When VNiSi [Pnma] (biaxial ε∥ = -2%, (010) plane) is calculated with DFT (PBEsol), the average DOS within approximately ±0.4 eV of the Fermi level is 0.830 states/eV per atom, the elastic strain energy is 6.840 meV atom⁻¹ and the average in-plane stress (σxx + σyy)/2 (tensile > 0) is -4.922 GPa. We ran DFT (PBEsol) on Na₂BaBe₂F₈ [R3̄m] and found that its V/N is 12.3 Å^3/atom. When TiSi₃C₄ [Amm2] is calculated with r2SCAN meta-GGA, the Debye temperature ΘD from the average sound velocity is 907.0 K. When naphthalene (C₁₀H₈) is calculated with SevenNet-0+D3(BJ) (machine-learned potential), the lowest zone-center optical phonon frequency (negative if imaginary) is 65.01 cm-1. When C₈H₉N₃O₂Se₂ [P1̄] (lattice fixed to that of C₈H₉N₃O₂S₂) is calculated with HSE06+D3(BJ), the bulk modulus K is 20 GPa. When PbGe14Si [P3m1] (at 3 GPa) is calculated with HSE06 hybrid DFT, the average DOS within approximately ±0.4 eV of the Fermi level is 0.083 states/eV per atom. We ran r2SCAN meta-GGA on vanadium monoxide (VO) [P6₃mc] and found that its calculated band gap is 0.00 eV. We ran PET-OMat-S (machine-learned potential) on Pb3P4 [P-43m] and found that its bulk modulus K is 31 GPa. We ran MACE-MPA-0 (machine-learned potential) on Si5C2Ge3 [R3m] and found that its elastic constant C44 is 38.30 GPa, its νH is 0.320, its Vickers hardness (empirical model) is 4.863 GPa, its longitudinal wave velocity of the polycrystalline aggregate is 5.655 km s⁻¹, its transverse wave speed cT in a polycrystalline solid is 2.910 km s⁻¹ and its Debye temperature ΘD from the average sound velocity is 379.6 K. When SrPdNiSi₅ [Imm2] is calculated with AM05 (remark: doubtful: it includes the strain energy of another functional's geometry), the ΔHf is -0.34 eV/atom. When MoPd [Pmma] (biaxially strained by +4.5% in the (100) plane, cell otherwise fixed) is calculated with r2SCAN meta-GGA, the mean nearest-neighbour distance is 2.764 Å, the shortest Pd nearest-neighbour distance is 2.795 Å and the longest Pd bond length in the first coordination shell is 3.000 Å. When AuSi [P6₃/mmc] is calculated with r2SCAN-L, the average DOS within approximately ±0.2 eV of the Fermi level is 0.387 states/eV per atom and the average electron speed at the Fermi level is 8.696 10⁵ m/s. When CdSc₂O₄ [P4̄2m] is calculated with TM, the electron band mass is 0.46 m_e. When IrAg₇ [Fm3̄m] (at p = 9 GPa) is calculated with r2SCAN+rVV10, the average DOS within approximately ±0.2 eV of the Fermi level is 0.366 states/eV per atom. When BaGa₄O₇ [Pmn2₁] (biaxial ε∥ = -0.5%, (001) plane) is calculated with DD-r2SCANH, the calculated direct gap Eg,dir is 6.114 eV. When Ba3Sr2CdO6 [C2] is calculated with r2SCAN meta-GGA, the electron band mass is 0.40 m_e.